Mg2In4Se3S5 [Cm]
functional: ensemble Monte Carlo (on r²SCAN's valleys corrected by HSE06)
mean electron velocity over the first 50 nm of travel (E = 100 kV/cm): 2.82 10⁷ cm/s
v_drift (electrons, F = 100 kV/cm): 1.52 10⁷ cm/s

MgZn2Se2S [P3m1, no. 156], bands: hse06, direction: fastest, kelvin: 300, field: 100, length: 50
functional: ensemble Monte Carlo (on r²SCAN's valleys corrected by HSE06)
mean electron velocity over the first 50 nm of travel (E = 100 kV/cm): 2.67 10⁷ cm/s
μ_e along the field (Monte Carlo): 590 cm² V⁻¹ s⁻¹

CdSiSe2S [C2221, no. 20], bands: hse06, direction: fastest, kelvin: 300, field: 100, length: 50
functional: ensemble Monte Carlo (on r²SCAN's valleys corrected by HSE06)
mean electron velocity over the first 50 nm of travel (E = 100 kV/cm): 1.72 10⁷ cm/s
μ_e along the field (Monte Carlo): 270 cm² V⁻¹ s⁻¹

ordered Cd0.5Zn0.5S [I-42d, no. 122], bands: hse06, direction: fastest, kelvin: 300, field: 100, length: 50
functional: ensemble Monte Carlo (on r²SCAN's valleys corrected by HSE06)
mean electron velocity over the first 50 nm of travel (E = 100 kV/cm): 2.30 10⁷ cm/s
μ_e along the field (Monte Carlo): 520 cm² V⁻¹ s⁻¹

MgInGaSnP4 [I-4, no. 82], bands: hse06, direction: fastest, kelvin: 300, field: 100, length: 50, height: 0.49
functional: ensemble Monte Carlo (on r²SCAN's valleys corrected by HSE06, with an input set by hand)
remark: with an input chosen by hand
mean electron velocity over the first 50 nm of travel (E = 100 kV/cm): 3.65 10⁷ cm/s
μ_e along the field (Monte Carlo): 2400 cm² V⁻¹ s⁻¹

LiIn3As2Se2 [P-4m2, no. 115], bands: hse06, direction: fastest, kelvin: 300, field: 100, length: 50
functional: ensemble Monte Carlo (on r²SCAN's valleys corrected by HSE06)
mean electron velocity over the first 50 nm of travel (E = 100 kV/cm): 4.47 10⁷ cm/s
μ_e along the field (Monte Carlo): 2100 cm² V⁻¹ s⁻¹

ordered InAs0.2P0.8 [I-4, no. 82]
functional: ensemble Monte Carlo (on r²SCAN's valleys corrected by HSE06)
mean electron velocity over the first 50 nm of travel (E = 100 kV/cm): 5.33 10⁷ cm/s
v_drift (electrons, F = 100 kV/cm): 0.80 10⁷ cm/s

GaSCl [P3m1, no. 156], bands: hse06, direction: fastest, kelvin: 300, field: 100, length: 50
functional: ensemble Monte Carlo (on r²SCAN's valleys corrected by HSE06)
mean electron velocity over the first 50 nm of travel (E = 100 kV/cm): 1.16 10⁷ cm/s
μ_e along the field (Monte Carlo): 140 cm² V⁻¹ s⁻¹